- monoclinic ordered CuGaTe₁.₅S₀.₅ (C2): an optimally tuned hybrid (PBE-based) tuned short-range exact-exchange mixing parameter 28.9 %, second central moment of the Wannier function used in the tuning procedure 3.24 Å²
- orthorhombic InGaS₃ (Cmc2₁): an optimally tuned hybrid (PBE-based) tuned short-range exact-exchange mixing parameter 26.6 %, second central moment of the Wannier function used in the tuning procedure 2.34 Å²